First-principles data

Q: What does r2SCAN give for CsZnO (Immm)?
A: The r2SCAN-calculated gap in the absence of spin-orbit effects is 1.29 eV.

Q: What does r2SCAN give for TcRb<sub>3</sub>F<sub>8</sub> (P6<sub>3</sub>mc)?
A: The absolute value of the nuclear quadrupole coupling constant of technetium is 27.5 MHz and the highest ν<sub>NQR</sub>(Tc) is 4.58 MHz.

Q: What does r2SCAN+rVV10 give for Rb2Ag2ZrSe3S (P1)?
A: The VB1–VB2 splitting is 0.15 eV.

Q: What does r2SCAN give for GaTi<sub>2</sub> (Cmcm)?
A: The elastic shear modulus is 60.6 GPa, the elastic modulus (E) is 154 GPa, the Poisson ratio (ν) is 0.27, the density ρ is 5.62 g/cm3, the inverse volume compressibility is 114 GPa and the universal elastic anisotropy (A<sub>U</sub>) is 0.53.

Task: estimate the r2SCAN result for ZnNi<sub>5</sub>Te (P4/mmm).
Answer: elastic shear modulus 62.9 GPa, elastic modulus (E) 167 GPa, Poisson ratio (ν) 0.33, density ρ 8.91 g/cm3, inverse volume compressibility 160 GPa and universal elastic anisotropy (A<sub>U</sub>) 1.3

Task: estimate the r2SCAN result for Rh<sub>4</sub>TiHf<sub>5</sub> (P4/mmm).
Answer: magnitude of the Ti spin magnetic moment with spin-orbit coupling 1.29 μB

Q: What does r2SCAN give for W<sub>2</sub>Ta<sub>4</sub>Ti<sub>5</sub> (P-1)?
A: The Ti 3d projected DOS at the Fermi level (states/eV per Ti atom) is 1.28, the Ta 5d projected DOS at the Fermi level (states/eV per Ta atom) is 0.93 and the W 5d projected DOS at the Fermi level (states/eV per W atom) is 0.61.

Task: estimate the r2SCAN+U shifted to the HSE06 gap result for FeHg<sub>2</sub>RbF<sub>8</sub> (P-1).
Answer: index of refraction at 589 nm along a principal axis tilted 31° from a 1.57, n (λ = 589 nm, E at 33° to b) 1.62 and refractive index n for 589 nm light polarised at 39° to the c axis 1.67